r²SCAN+rVV10 predicts that La,Nb-codoped polar orthorhombic Hf$_{0.5}$Zr$_{0.5}$O$_2$ (Pca2₁) with 12.5% La and 12.5% Nb on the cation sites (stress-free, Hf$_{12}$Zr$_{12}$La$_4$Nb$_4$O$_{64}$ SQS supercell, one configuration) (remark: not checked against measurements) has a calculated energy gap (counting any defect levels) of 3.43 eV.
r²SCAN+rVV10 predicts that the reaction O-H* + WF6 → O-WF5* + HF on TiN(111) + 1 ML O (next-layer N sites) + 1/3 ML H (on O) (surface cell area 0.93 nm²) (remark: not checked against measurements) has an E(adsorbed products) − E(separated reactants) of -0.47 eV, an E(separated products) − E(separated reactants) of -0.19 eV and a desorption energy of the gaseous by-product of 0.29 eV.
HSE06 ΔSCF on r²SCAN geometries gives an In atom (neighbours O at 2.04, 2.16, 2.16 and 2.24 Å; H at 1.82 Å; nearest metal In at 3.04 Å; 1.66 Å from the defect) at an O vacancy holding one H (charge +1; as H on metal; the missing O was bonded to 2 In and 1 Zn; nearest metals In at 1.7 Å, In at 2.4 Å, Ga at 3.1 Å, Zn at 3.3 Å and In at 3.6 Å) in low-density amorphous structure of InGaZnO$_4$ at 4.75 grams per cubic centimetre (remark: not checked against measurements; a learned potential made the glass; without the cell's charged background, about 0.2 eV higher per unit of positive charge) an In 3d core-level shift (CLS) from the mean In binding energy in the pristine film of 0.14 eV.
HSE06 ΔSCF on r²SCAN+rVV10 geometries predicts that a C atom (bonded to 2 H and 2 C) of intact adsorbed EtCOOH on hydroxylated monoclinic HfO2(-111), with 2.3 terminal OH and 2.3 bridging OH per nm² (coverage 0.76 per nm²) (remark: its lab check passed, but had no case like this; at best metastable, as a reacted form is lower) has a BE(C 1s) relative to E$_{vac}$ of the surface prior to adsorption (single-line experimental calibration) of 290.86 eV.
harmonic transition-state theory on r²SCAN+rVV10//rev-vdW-DF2 gives the reaction SiCH3* + H* → CH4* + Si* on Si-terminated hexagonal MoSi2(10-11) (remark: the same calculation in rev-vdW-DF2 missed its lab check on barriers) a common logarithm of the rate constant of the forward reaction in s⁻¹ per site, at 200 °C and unit coverages of -11.0, a common logarithm of the rate constant of the forward reaction in s⁻¹ per site, at 300 °C and unit coverages of -6.8, a common logarithm of the rate constant of the forward reaction in s⁻¹ per site, at 400 °C and unit coverages of -3.8 and a log10(k$_{rev}$/s⁻¹) at 300 °C, per site at unit coverages of -3.9.
r²SCAN + SOC predicts that D0a MoNi$_3$ (in the setting with a < b) (remark: not checked against measurements) has an areal ballistic conductance for transport normal to the (111) plane of 0.680 ×10¹⁵ S/m² and an orientation-averaged ballistic conductance per unit area of 0.713 ×10¹⁵ S/m².
rev-vdW-DF2 predicts that hexafluoroacetylacetone (enol) adsorbed on bare C54-TiSi2(001) (coverage 0.64 per nm², intact) (remark: the thin slab distorts; the surface is metastable, as it has a lower form) has a shortest O-Ti bond length between adsorbate and surface of 1.92 Å.
DD-r²SCAN predicts that a native O interstitial complexed with a C-for-Al substitution in alpha-Al$_2$O$_3$ (No. 167) (lowest-energy configuration for each charge state) (remark: not checked against measurements) has a P$_{min}$ (q = -3, E$_F$ at VBM), lowest principal value of the elastic dipole tensor P$_{ij}$ (P > 0 for expansion) of 23.9 eV, an intermediate principal value of the force dipole tensor (elastic dipole, positive for dilation of the crystal) in the -3 charge state, E$_F$ at the valence band top of 40.9 eV and a largest elastic dipole eigenvalue at charge -3, Fermi energy at the valence-band maximum (positive if the lattice expands) of 52.6 eV.